At the AM05 level, triclinic CaMg₂Cu₂ [P1̄] shows a D(E) averaged from about 0.4 eV below to about 0.4 eV above EF of 0.478 states/eV per atom.

At the DFT-r2SCAN level, Rh-site Ir (IrRh) in rhombohedral SrRhZnIn [R3m] (sublattice concentration 1/8) shows a substitutional energy of 0.3 eV.

At the DFT-r2SCAN level, Te-site As (AsTe) (next to 4 Cd) in orthorhombic Cd₃HgTe₄ [Amm2] (sublattice concentration 1/16) shows a length of lattice vector a of 4.616 angstrom, a cell parameter along the b axis of 9.237 angstrom, a c of 13.04 angstrom, an average distance from the dopant site to its 4 nearest neighbors of 2.591 angstrom and a relative change in mean atomic volume of -1.608 %.

At the SG4 level, Ga-site Ge (GeGa) (8-fold site) in orthorhombic Y₂Pt₄ZnGa₃ [C222] (sublattice concentration 1/9) shows a D(E) averaged from about 0.4 eV below to about 0.4 eV above EF of 0.481 states/eV per atom.

At the DFT (LDA) level, a (101̄0) slab of trigonal CoPtCu₄ [P3̄m1] (6.7 Å thick) shows a magnetic moment of 0.3 μB per atom.

At the DFT-HSE06 level, Ca-site Cu (CuCa) (site 2 of 2) in monoclinic Ca₂ScAgTe₄ [P2/m] (sublattice concentration 1/8) shows a theoretical largest energy gap near the Fermi level of 0.543 eV and a theoretical gap between the highest occupied and lowest unoccupied levels of 0.000 eV.

According to optB88-vdW, a 2D slab of trigonal SnO₂ [P3̄m1] (2L) has an E_vac − E_VBM of 8.4 eV. In experiments on SnO2 (P42/mnm), the ionisation energy is 7.9 eV (valence band maximum relative to vacuum).

At the MACE-MPA-0 (machine-learned potential) level, the (100) surface of Cr3Rh7 [C2/m] (13.2 Å film) (remark: not the ground state) shows an E_surf of 2.3 J m-2.

According to DFT-r2SCAN, a neutral B interstitial (Bᵢ) in orthorhombic W₃MoRu₁₂ [Pmm2] (32-atom host supercell) has a D(E) averaged from about 0.4 eV below to about 0.4 eV above EF of 0.842 states/eV per atom.

According to DFT-r2SCAN, cubic PdNi₅Se₈ [F4̄3m] has a length of lattice vector a of 10.04 angstrom, a crystallographic density Dx of 6.769 g/cm3, a ⟨dNN⟩ of 2.365 angstrom and an average nearest-neighbor distance around Se (CN = 4) of 2.395 angstrom.

According to DFT-r2SCAN, a neutral O interstitial (Oᵢ) in orthorhombic Zr₄CO [Pnc2] (24-atom host supercell) has a D(E) averaged from about 0.4 eV below to about 0.4 eV above EF of 0.598 states/eV per atom.

According to PET-OMat-S (machine-learned potential), cubic Ta₂WMn [Fm3̄m] has an atomic volume of 16 Å³ per atom.